DFT results

According to PBEsol, Pt2Al3 in P-3m1 (-2.4% biaxial strain in the (0001) plane) has an out-of-plane strain normal to (0001) of 2.022 %.
According to r2SCAN, NbWAl10 in P312 (+3% biaxial strain in the (0001) plane) has an out-of-plane strain normal to (0001) of -1.470 %.
At the PBEsol level, δ-MoN in P6$_{3}$mc, no. 186 (-2% biaxial strain in the (0001) plane) shows an out-of-plane strain normal to (0001) of 1.268 %.
At the PBE level, Si7C3Ge4 in R3m (-1% biaxial strain in the (0001) plane) shows an out-of-plane strain normal to (0001) of 0.619 %.